At the r2SCAN+D3(BJ) level, the (010) surface plane of monoclinic Sr6GeN2 (C2/m) (10.5 Å thick) shows an E_vac − EF of 2.55 eV.
At the DFT-r2SCAN level, the (001) surface plane of cubic Al5S8 (F-43m) (9.8 Å thick) shows an E_vac − EF of 6.25 eV.
At the rVV10 level, a 2D form of orthorhombic TiS5 (Cmcm) (layer count 2) shows an E_vac − EF of 5.37 eV.
At the HISS level, the (100) surface plane of tetragonal SrAg2GaSi (I4mm) (6.7 Å thick) shows an E_vac − EF of 3.85 eV.
At the DFT-PBEsol level, the (100) surface plane of tetragonal PrCu2Si2 (I4/mmm) (6.0 Å thick) shows an E_vac − EF of 3.94 eV.
According to r2SCAN+D3(BJ)-ATM, the (100) surface plane of tetragonal In3NSb2 (I-4m2) (8.4 Å thick) has an E_vac − EF of 4.38 eV.
According to DFT-PBEsol, the (001) surface plane of orthorhombic TbNiAl2 (Cmcm) (6.8 Å thick) has an E_vac − EF of 3.90 eV.
According to DFT-HSE06, the (11-20) surface of Y4PdCu2Zn (R-3m) (7.3 Å film) has an E_vac − EF of 3.26 eV.
At the DFT-PBEsol level, the (001) surface plane of monoclinic CoNi2Se4 (C2/m) (5.3 Å thick) shows an E_vac − EF of 5.09 eV.
According to DFT-r2SCAN, the (11-20) surface plane of rhombohedral SrNiCu2 (R-3m) (4.1 Å thick) has an E_vac − EF of 3.74 eV.
According to HISS, the (110) surface plane of orthorhombic YRhGe (Pnma) (7.2 Å thick) has an E_vac − EF of 3.72 eV.
At the DFT-PBEsol level, the (100) surface plane of tetragonal ThPt2B2C (I4/mmm) (7.6 Å thick) shows an E_vac − EF of 4.52 eV.